CaYFe2O6 (Pmn21)
functional: DFT (r2SCAN)
average spin moment m_s per Fe site including the moments it induces: 4.28 μB

C24H18Cl4Mn2N12 (P-1)
functional: r²SCAN+rVV10
average spin moment m_s per Mn site including the moments it induces: 5 μB

BaVTeO6 (P-31c)
functional: DFT (r2SCAN)
average spin moment m_s per V site including the moments it induces: 1 μB

Tl3WF6 (C2/m)
functional: r²SCAN+U
average spin moment m_s per W site including the moments it induces: 3 μB